r²SCAN predicts that an O atom (bonded to 1 In, 2 Ga and 1 Zn; 3.96 Å from the defect) at interstitial H (charge +1; as a hydroxyl; nearest metals Zn at 2.5 Å, Zn at 2.5 Å, In at 2.7 Å, Ga at 3.0 Å and Ga at 3.0 Å) in a-InGaZnO4 cooled at a rate of 270 × 10¹² K/s (remark: not checked against measurements; a learned potential made the glass; without the cell's charged background, about 0.2 eV higher per unit of positive charge; with the core hole its sign may differ) has an initial-state O 1s binding energy relative to the average for oxygen in the defect-free film of 0.13 eV and an initial-state ΔBE(O 1s) vs. the same atom without the defect of 0.04 eV.